Within transition-state theory on r2SCAN-D4//PBE0-D3(BJ), the gas-phase reaction Te(NEt2)2 + NH3 → Te(NH2)(NEt2) + HNEt2 (remark: not checked against measurements; the barrier from the reactants' complex may be much higher) is found to have a log10 of the effective first-order rate constant in s⁻¹ for 100 Pa of coreactant at 200 °C of -4.2, a log10 of the effective first-order rate constant in s⁻¹ for 100 Pa of coreactant at 300 °C of -3.1 and a log10 of the effective first-order rate constant in s⁻¹ for 100 Pa of coreactant at 400 °C of -2.2.

Within r2SCAN+rVV10, the reaction O-H* + Hf(NMe2)4 → O-Hf(NMe2)3* + HNMe2 (Hf(NMe2)4 = tetrakis(dimethylamido)hafnium) at a full inhibitor layer of (dimethylamino)trimethylsilane (bound by SiMe3(NMe2) + H* → SiC3H9* + C2H7N; 2.0 per nm²), less one molecule per cell, on β-Si3N4(0001) with 6.0 OH and 6.0 NH per nm² (1.50 nm² cell) (remark: not checked against measurements; from a constrained structure, not a true saddle; the slab has a lower form) is found to have an ETS relative to the separated reactants of -1.19 eV, an activation barrier from the adsorbed state of 0.17 eV and a change in transition-state energy on inhibition, inhibited minus uninhibited, most favourable site on each surface of -0.24 eV.

A Zn atom (bonded to 4 O at 1.90 to 2.05 Å) in amorphous InGaZnO4 (defect-free, quenched sample 3) was studied in r2SCAN with semicore states (remark: such values missed their lab check; a learned potential made the glass), where its QCC C_Q for Zn-67 equals 21.7 MHz.

an isolated neutral F–Si atom pair (most stable electronic state found, E = 0 for the dissociated atoms) was studied in scalar-relativistic ωB97M-V (remark: not checked against measurements), where its pair interaction energy at an interatomic distance of 0.8 Å equals 73.58 eV, its pair interaction energy at an interatomic distance of 0.9 Å equals 38.32 eV, its pair interaction energy at an interatomic distance of 1 Å equals 18.02 eV, its pair interaction energy at an interatomic distance of 1.1 Å equals 6.503 eV, its pair interaction energy at an interatomic distance of 1.2 Å equals 0.078 eV and its pair interaction energy at an interatomic distance of 1.3 Å equals -3.403 eV.

Within HSE06, a Si-for-Hf substitution (SiHf) in t-HfO2 (remark: this charge state isn't settled) is found to have a shortest Si–O bond length, q = +4 of 1.68 Å, a Si displacement from the ideal lattice site, charge state +4 of 0.11 Å, a shortest Si–O bond length, q = 0 of 1.68 Å, a Si displacement from the ideal lattice site, charge state 0 of 0.00 Å, a shortest Si–O bond length, q = -2 of 1.65 Å and a Si displacement from the ideal lattice site, charge state -2 of 0.11 Å.

the gas-phase dissociation InMe(dmae)⁺ → InMe + dmae⁺ (rearranged) (dmae: 2-dimethylaminoethoxo) was studied in ωB97M-V//ωB97X-D3(BJ) (remark: not checked against measurements), where its dissociation energy at 0 K equals 1.76 eV.

Within HSE06 (partly with r2SCAN force constants) + T-matrix and Boltzmann transport, interstitial F in wurtzite ZnO (P63mc) (charge -1, no free-carrier scattering, 1e20 defects/cm³, averaged over directions) (remark: the same calculation in r2SCAN missed its lab check on dopants that give free carriers; the defect's scattering is probably a little low) is found to have a κL reduction at room temperature of 22 % and a Δ(1/κ) at room temperature of 5.1 m K/kW.

the reaction Mo(CH3)Cl* → Mo(CH3)* + Cl* on Mo(110) was studied in RPBE//rev-vdW-DF2 (remark: an earlier saddle may be higher), where its activation energy (Ea) relative to the adsorbed reactant state equals 0.47 eV.

Within PBE0-D3(BJ), the gas-phase reaction NbI5 + NH3 → NbI4(NH2) + HI (remark: not checked against measurements) is found to have an enthalpy of reaction at 298 K of 34.5 kJ mol⁻¹ and a reaction entropy at 298 K and 1 bar of 7 J/(mol K).

Within r2SCAN+rVV10, tricarbonyl(trimethylenemethane)ruthenium adsorbed on TiN(100) (clean surface) (supercell area of 1.16 nm²) is found to have a supercell dipole moment change due to adsorption, positive when the positive end points to the vacuum of -0.36 e Å, a ΔΦ of 0.53 eV, a zero-point energy (ZPE) contribution to the adsorption energy of 0.00 eV and a harmonic adsorption entropy at 250 °C and 1 bar of -218 J/(mol K).

The reaction O-H* + Ru(tmm)(CO)3 → O-Ru(CO)3(tmm·H)* (Ru(tmm)(CO)3 = tricarbonyl(trimethylenemethane)ruthenium) at a full inhibitor layer of (tert-butyl)(dimethylamino)dimethylsilane (bound by SiMe2(tBu)(NMe2) + H* → SiC6H15* + C2H7N; 2.1 per nm²), less one molecule per cell, on amorphous SiO2 with 4.1 OH per nm² (1.45 nm² cell) was studied in HSE06-D3(BJ)//r2SCAN+rVV10 (remark: not checked against measurements; one patch of a glass that a learned potential made; the slab has a lower form), where its final-state energy with products adsorbed, relative to reactants at infinite separation equals -0.37 eV.

Within r2SCAN+rVV10, Mg in place of Al at the 180° domain wall on (10-10) in wurtzite AlN (the zigzag inversion boundary IDB*, at +4% biaxial strain across the polar axis, charge -1, one defect per 94 Å² of wall, wall moving held flat) (remark: not checked against measurements; uncorrected for its images' field, which can attract the wall) is found to have an Ea for the wall step through the defect, easier direction of 1.855 eV, an energy barrier for the domain wall to step through the defect in the harder direction of 2.066 eV, a ΔE_barrier for the DW to pass the defect, overall, easier direction of 2.156 eV and a maximum cumulative energy rise as the domain wall passes the defect, harder direction of 2.168 eV.